Calculated properties

Crystal & Space group & Case & Functional & Volume per atom [Å3/atom] \\
\hline
KSeO4 & No. 2 & +0.75% uniaxial strain along [100] & PET-MAD-S 1.6 (machine-learned potential) & 17.0 \\
IrBr2I2 & No. 65 & - & rev-vdW-DF2 & 28.7 \\